First-principles data

Formula; Space group; System; Theory; Remark; Result
zinc-blende GaP; F-43m; interstitial H, net spin 1 μB at charge 0 and 0 μB at charge -1, in a metastable form at charge -1; HSE06; "one charge is never the lowest (negative U); such values missed their lab check"; "Franck–Condon relaxation energy in charge state 0 after a vertical transition from charge state -1 0.27 eV; Huang–Rhys factor in charge state 0, starting from the geometry of charge state -1 14; effective phonon frequency ħΩ for charge state 0 in the 0/-1 configuration coordinate diagram 18 meV; Franck–Condon relaxation energy in charge state -1 after a vertical transition from charge state 0 0.26 eV; Huang–Rhys factor in charge state -1, starting from the geometry of charge state 0 14; effective phonon frequency ħΩ for charge state -1 in the 0/-1 configuration coordinate diagram 18 meV"
hexagonal La2O3; P-3m1; Ti on La's site, net spin 1 μB at charge 0 and 0 μB at charge -1, in a metastable form at charge -1; DD-r2SCAN; "a lower electronic state was found; from an extrapolated curve; such values missed their lab check"; "Franck–Condon relaxation energy in charge state -1 after a vertical transition from charge state 0 0.96 eV; Huang–Rhys factor in charge state -1, starting from the geometry of charge state 0 28"